{"compound": "ordered Ba₀.₇₅Sr₂.₂₅BiBr₃", "space_group": "Pmmm", "system": "H in an interstitial position", "method": "r2SCAN, against HSE06's band edges", "donor level below the CBM [eV]": 1.45, "acceptor ionization energy [eV]": 0.36, "deepest defect level measured from the nearest band edge [eV]": 0.36, "H⁺ interstitial formation energy at the valence band edge [eV]": 1.29}
{"compound": "CaI₆MgPb", "space_group": "P312", "method": "r2SCAN+rVV10", "net magnetic moment μ [μ_B/atom]": 0.00}
{"compound": "NiAl3", "space_group": "Cmcm", "system": "(110) surface, no spin", "method": "r2SCAN", "E_surf [J/m²]": 1.38}
{"compound": "Hf₇O₁₆Sn", "space_group": "P2", "method": "r2SCAN", "V/N [Å³ per atom]": 12.2}
{"compound": "H₃LiO₆Sn₂", "space_group": "Pnma", "method": "HSE06", "theoretical minimum direct energy gap [eV]": 4.76}
{"compound": "AlLa₃Se₆", "space_group": "Cmc2₁", "method": "r2SCAN", "V/N [Å³ per atom]": 29.6}
{"compound": "Co3Ni2Al3", "space_group": "P4/mmm", "method": "r2SCAN", "V/N [Å³ per atom]": 11.6}
{"compound": "Pd₁₇Se₂", "space_group": "Amm2", "method": "r2SCAN", "formation energy per atom [eV per atom]": -0.06}